Simulation summary

Within HSE06, the tetragonal RhCu₂Al₃(101) surface [P4/mmm] (11.4 Å thin film) is found to have a calculated band gap Eg of 0.00 eV. A sheet of MnS2 [P-3m1] (2 layers) was studied in rVV10, where its electron work function equals 5.91 eV. the tetragonal LiRaAgAs₂(100) surface [I4̄m2] (6.9 Å thin film) was studied in HSE06 (remark: doubtful: it includes the strain energy of another functional's geometry), where its surface formation energy equals 0.71 J/m². Within r²SCAN, Ba(La) in orthorhombic La₂ScIr₄Ga₃ [C222] (substituted fraction x = 1/6) is found to have a substitutional energy of 1.36 eV. the orthorhombic manganese tetraboride(010) surface [Pnnm] (8.0 Å thin film) was studied in r²SCAN (remark: doubtful), where its surface formation energy equals 4.06 J/m². Al(Si) (site 4 of 7) in trigonal GeSi₇C₇Sn [P3m1] (substituted fraction x = 1/21) was studied in r2SCAN+D3(BJ), where its substitutional energy equals -1.62 eV. monoclinic PdCuBr₆ [C2/m] was studied in r2SCAN+D3(BJ), where its lattice parameter a equals 6.620 Å, its b-axis lattice constant equals 10.59 Å, its c equals 6.312 Å, its theoretical density equals 5.003 g cm⁻³, its average nearest-neighbor distance ⟨dNN⟩ equals 2.465 Å and its Cu–neighbour distance averaged over the 4 closest atoms equals 2.443 Å. Ag(Cu) in chalcopyrite CuBSe₂ (substituted fraction x = 1/10) was studied in HSE06, where its calculated widest band gap in the vicinity of the Fermi level equals 2.446 eV and its calculated HOMO-LUMO energy gap ΔEHL equals 2.446 eV.